* GaAs (F-43m, cubic), Mn substituting for Ga at the (110) antiphase boundary, after shear displacement parallel to the boundary plane, starting from the ideal structure, defect charge q = -1: HSE06 on r²SCAN geometries (VASP) (remark: not checked against measurements; the reference site may not be converged) segregation energy at the site closest to the fault plane (negative = bound) 0.521 eV, segregation energy at the lowest-energy site near the fault (negative = bound) -0.090 eV
* gas-phase ligand exchange between ZrF<sub>4</sub> and BCl<sub>3</sub> to form ZrClF<sub>3</sub> and BCl<sub>2</sub>F: ωB97M-V//ωB97X-D3(BJ) quantum tunnelling correction factor at 100 °C from the Eckart model for the highest transition state 1, quantum tunnelling correction factor at 200 °C from the Eckart model for the highest transition state 1, quantum tunnelling correction factor at 300 °C from the Eckart model for the highest transition state 1, quantum tunnelling correction factor at 400 °C from the Eckart model for the highest transition state 1
* β-Ga<sub>2</sub>O<sub>3</sub> (C2/m, monoclinic), Fe atom occupying a Ga lattice site next to a Cl atom occupying an O lattice site (Fe<sub>Ga</sub>–Cl<sub>O</sub>), charge +1, spin 5/2, on the O site with 3 Ga at a mean 1.91 Å and the Ga site with 6 O at a mean 2.00 Å, about C1 symmetry, nucleus: O with 3 Ga at 1.88 to 2.09 Å and 1 Fe at 2.06 Å, 2.06 Å from the atom with the most spin: PBEsol on HSE06 geometries isotropic hyperfine parameter a for ¹⁷O -10.3 MHz, anisotropic ¹⁷O hyperfine coupling constant b (A∥ = a + 2b) -3.13 MHz, C<sub>Q</sub>(¹⁷O) -2.67 MHz, Voronoi spin population of the atom 0.109 electrons
* Ge4Se3S (P-1), interstitial Mo, an ordered alloy: r²SCAN+rVV10 (remark: this charge state isn't settled) Bader charge of the Mo atom in charge state +2 0.96 e, Bader charge of the Mo atom in charge state 0 0.62 e
* clean surface of amorphous HfO<sub>2</sub>, etch step SOCl2(g) → Cl (on 1 Hf) + SOCl (on 1 Hf and 1 O), with the surface's O-Hf formed, and Hf-O parted (SOCl2 breaking its S-Cl bond), A = 1.19 nm² per surface cell: rev-vdW-DF2//r²SCAN+rVV10 (remark: not checked against measurements; one patch of a glass that a learned potential made) forward activation barrier starting from the adsorbed reactant 0.37 eV, saddle-point energy relative to the separated reactants -0.86 eV, backward reaction barrier 1.49 eV
* otherwise H-terminated Si(110), reaction SiH3Cl(g) → SiH2Cl* + H* (dissociative adsorption) at two top atoms that face each other across a trough (bare Si and bare Si), lateral cell area of 1.25 nm²: RPBE//r²SCAN+rVV10 (remark: r2SCAN+rVV10 missed its lab check on barriers) surface reaction barrier from the adsorbed reactant, E<sub>act</sub> 0.32 eV, ΔE<sub>TS</sub> with reactants at infinite separation as reference 0.45 eV, backward reaction barrier 2.27 eV, overall barrier height, largest energy difference between any state and a later, higher one 0.45 eV
* NbSi<sub>2</sub> (P6<sub>2</sub>22, hexagonal), Si vacancy next to interstitial C (V<sub>Si</sub>–C<sub>i</sub>): DFT (r2SCAN) (remark: not checked against measurements) formation-energy difference from C_Si -0.16 eV, ΔE<sub>f</sub> relative to the most stable C site (Nb-rich limit set by E<sub>f</sub> = 0 for a native defect) 0.00 eV, ΔE<sub>f</sub> relative to the most stable C site (Si-rich limit set by E<sub>f</sub> = 0 for a native defect) 2.51 eV, defect formation energy relative to the lowest-energy C site, with chemical potentials halfway between their extremes 0.52 eV
* initially bare InP(110), after adsorbing 12.2 I per nm², reaction I(g) → I(surface), 1.47 nm² cell: RPBE//r²SCAN+rVV10 (remark: r2SCAN+rVV10 missed its lab check on metals; a lower structure may exist; a rebuilt layer, which a real surface needn't reach) ΔE<sub>r</sub> averaged over coverage from 0 to this value -1.43 eV
* Al(CH<sub>2</sub>CHCH<sub>2</sub>)I(a) → AlI(a) + CH<sub>2</sub>CHCH<sub>2</sub>(a) at the Al-terminated Ni<sub>2</sub>Al<sub>3</sub>(10-11) surface: optB88-vdW//rev-vdW-DF2 (remark: the same calculation in rev-vdW-DF2 missed its lab check) energy barrier for the surface reaction from the adsorbed initial state 0.74 eV
* zinc-blende SiGe (F-43m), Au on Si's site, an ordered alloy, charge 0, spin 1/2, about Cs symmetry, nucleus: Ge with 3 Si at 2.35 to 2.39 Å and 1 Au at 2.43 Å, 4.06 Å from the atom with the most spin: hybrid DFT (HSE06) (remark: not the lowest state that a search found; the ground state is unsure; sensitive to the k-mesh; rough, as it's sensitive to the k-mesh; the isotropic part lacks core polarization) ⁷³Ge isotropic HF parameter a -8.91 MHz, ⁷³Ge axial hyperfine parameter b (defined by A∥ = a + 2b) -3.05 MHz
* an O vacancy with added Cl near the interface of monoclinic HfO2(001) on amorphous SiO2, 0.7 Å into the monoclinic HfO2 from interface 1: TASK (remark: one site in one model; the defect moves or rebonds away from this site; the same calculation in HSE06 missed its lab check) (+1/0) charge transition level above the VBM of monoclinic HfO<sub>2</sub> 4.40 eV
* 180° wall with an (010) wall plane in the polar o-phase (Pca2_1) of Hf<sub>0.944</sub>La<sub>0.028</sub>Ta<sub>0.028</sub>O<sub>2</sub>, tetragonal order parameter not reversed, polar layers in phase, one randomly generated arrangement with 216 sites: r²SCAN+rVV10 mean Hf bond length inside a domain 2.147 Å, mean La bond length inside a domain 2.381 Å, mean Ta bond length inside a domain 2.068 Å, mean bond distance around Hf atoms at the domain wall 2.128 Å